Calculated properties

According to r2SCAN ΔSCF on r2SCAN+rVV10 geometries, a surface Ge atom (bonded to H and 3 Ge; 0.5 Å below the adsorbate-free surface's top heavy atom) beside reacted AsH3 (split into AsH2 (on Ge) and H (on Ge)) on bare Ge(100) in the p(2×2) buckled-dimer reconstruction (adsorbate coverage of 0.78 per nm²) (remark: its lab check passed, but had no case like this; a 3p hole stands in for the 3d one; other products may be lower) has a BE(Ge 3d5/2) relative to E_vac of the surface prior to adsorption (single-line experimental calibration) of 33.99 eV, a Ge 3d5/2 chemical shift referenced to the substrate's own Ge 3d5/2 line of 0.19 eV, a Ge 3d5/2 BE shift from the substrate line (initial-state part only) of 0.09 eV and a Ge 3d5/2 final-state shift vs. the substrate line of 0.10 eV.